- Ca$_2$Pd$_2$Sn$_3$Pb in Cm: DFT (LDA) density of states within about 0.2 eV of the Fermi level 0.377 states/eV per atom
- ZrRuMnAl in F-43m, -0.8% uniaxial strain along [001]: DFT (LDA) density of states within about 0.2 eV of the Fermi level 1.086 states/eV per atom, mean Fermi velocity 1.888 10⁵ m/s, spin polarisation near the Fermi level -82.38 %, largest spin moment on one atom 1.694 μB, energy relative to the unstrained cell 0.594 meV/atom, uniaxial stress, positive in tension -1.599 GPa
- InAl$_2$B$_5$N$_8$ in P3m1: vdW-DF2 volume 12 Å³/atom
- Ga (gallium) in Pa$\bar{3}$: WC reflectance at 589 nm 93.55 %, refractive index at 589 nm 0.889, extinction coefficient at 589 nm 7.180, refractive index at 193 nm 0.133, extinction coefficient at 193 nm 2.164; vs observed: Ga (phase not stated): refractive index 2.25 (at 633 nm, labelled extraordinary ray)